Simulation summary

Calculations on Sc(NO$_{3}$)$_{3}$ [P2$_{1}$/c, monoclinic] with r²SCAN+rVV10 yield an elastic constant C$_{44}$ of 12.8 GPa, an elastic constant C$_{55}$ of 9.9 GPa, an elastic constant C$_{66}$ of 20.2 GPa, an elastic constant C$_{15}$ of 3.0 GPa, an elastic constant C$_{25}$ of -5.6 GPa and an elastic constant C$_{35}$ of 1.4 GPa. With r²SCAN, we obtain for HfMn2 [R-3m] an elastic constant C$_{11}$ of 204 GPa, an elastic constant C$_{12}$ of -7.2 GPa, an elastic constant C$_{13}$ of 6.0 GPa, an elastic constant C$_{33}$ of 196 GPa, an elastic constant C$_{44}$ of 83.4 GPa and an elastic constant C$_{14}$ of 5.7 GPa. With r²SCAN, we obtain for Ru$_{5}$GaAl$_{6}$ [Immm, orthorhombic] an elastic constant C$_{11}$ of 370 GPa, an elastic constant C$_{12}$ of 109 GPa, an elastic constant C$_{13}$ of 112 GPa, an elastic constant C$_{22}$ of 289 GPa, an elastic constant C$_{23}$ of 166 GPa and an elastic constant C$_{33}$ of 344 GPa. Calculations on Ta$_{4}$W$_{3}$ [Cm, monoclinic] with r²SCAN yield an elastic constant C$_{46}$ of 6.2 GPa. Calculations on Cu$_{3}$SbSe$_{4}$ [P-43m, cubic] with r²SCAN yield an elastic constant C$_{11}$ of 84.6 GPa, an elastic constant C$_{12}$ of 56.2 GPa and an elastic constant C$_{44}$ of 28.1 GPa. With r²SCAN+rVV10, we obtain for Sb$_{3}$Te$_{2}$S [P-3m1, trigonal] an elastic constant C$_{11}$ of 87.1 GPa, an elastic constant C$_{12}$ of 22.8 GPa, an elastic constant C$_{13}$ of 20.7 GPa, an elastic constant C$_{33}$ of 26.8 GPa, an elastic constant C$_{44}$ of 19.0 GPa and an elastic constant C$_{14}$ of 10.6 GPa. Calculations on C$_{9}$H$_{10}$O$_{3}$ [P2$_{1}$, monoclinic] with r²SCAN+rVV10 yield an elastic constant C$_{44}$ of 9.0 GPa, an elastic constant C$_{55}$ of 6.7 GPa, an elastic constant C$_{66}$ of 10.3 GPa, an elastic constant C$_{15}$ of -0.5 GPa, an elastic constant C$_{25}$ of 0.0 GPa and an elastic constant C$_{35}$ of 3.7 GPa. With r²SCAN+rVV10, we obtain for Cs4MnAs2S8 [P-1] an elastic constant C$_{44}$ of 7.8 GPa, an elastic constant C$_{55}$ of 11.8 GPa, an elastic constant C$_{66}$ of 7.8 GPa, an elastic constant C$_{14}$ of -1.8 GPa, an elastic constant C$_{15}$ of 3.6 GPa and an elastic constant C$_{16}$ of -1.5 GPa. With r²SCAN, we obtain for CaY$_{2}$Ni$_{4}$Ga$_{2}$ [C2/m, monoclinic] an elastic constant C$_{11}$ of 121 GPa, an elastic constant C$_{12}$ of 64.2 GPa, an elastic constant C$_{13}$ of 64.2 GPa, an elastic constant C$_{22}$ of 171 GPa, an elastic constant C$_{23}$ of 80.8 GPa and an elastic constant C$_{33}$ of 148 GPa. Calculations on La$_{3}$Cu$_{4}$Al$_{2}$ [C2/m, monoclinic] with r²SCAN yield an elastic constant C$_{44}$ of 38.8 GPa, an elastic constant C$_{55}$ of 20.3 GPa, an elastic constant C$_{66}$ of 24.8 GPa, an elastic constant C$_{15}$ of -7.9 GPa, an elastic constant C$_{25}$ of -0.4 GPa and an elastic constant C$_{35}$ of -0.9 GPa. With r²SCAN+rVV10, we obtain for C$_{6}$H$_{6}$CdCl$_{2}$N$_{4}$ [P2$_{1}$/c, monoclinic] an elastic constant C$_{11}$ of 27.4 GPa, an elastic constant C$_{12}$ of 11.7 GPa, an elastic constant C$_{13}$ of 12.6 GPa, an elastic constant C$_{22}$ of 54.1 GPa, an elastic constant C$_{23}$ of 13.4 GPa and an elastic constant C$_{33}$ of 25.6 GPa. With r²SCAN+U, we obtain for Zn$_{3}$Mn$_{2}$O$_{7}$ [Cmc2$_{1}$, orthorhombic] an elastic constant C$_{11}$ of 341 GPa, an elastic constant C$_{12}$ of 125 GPa, an elastic constant C$_{13}$ of 141 GPa, an elastic constant C$_{22}$ of 309 GPa, an elastic constant C$_{23}$ of 155 GPa and an elastic constant C$_{33}$ of 361 GPa. With r²SCAN, we obtain for Fe$_{2}$IrPd$_{2}$Pt$_{2}$ [C2/m, monoclinic] an elastic constant C$_{46}$ of 8.1 GPa. With r²SCAN, we obtain for La$_{4}$Pt$_{3}$Te [P6$_{3}$/mmc, hexagonal] an elastic constant C$_{11}$ of 105 GPa, an elastic constant C$_{12}$ of 50.1 GPa, an elastic constant C$_{13}$ of 54.8 GPa, an elastic constant C$_{33}$ of 108 GPa and an elastic constant C$_{44}$ of 33.5 GPa. Calculations on Pt$_{2}$CrS$_{6}$ [C2/m, monoclinic] with r²SCAN+rVV10 yield an elastic constant C$_{44}$ of 38.1 GPa, an elastic constant C$_{55}$ of 9.8 GPa, an elastic constant C$_{66}$ of 4.6 GPa, an elastic constant C$_{15}$ of -1.8 GPa, an elastic constant C$_{25}$ of 12.7 GPa and an elastic constant C$_{35}$ of 9.7 GPa. Calculations on ZnInGaTe$_{2}$S$_{2}$ [P1, triclinic] with r²SCAN+rVV10 yield an elastic constant C$_{45}$ of 0.1 GPa, an elastic constant C$_{46}$ of -0.1 GPa and an elastic constant C$_{56}$ of 0.2 GPa.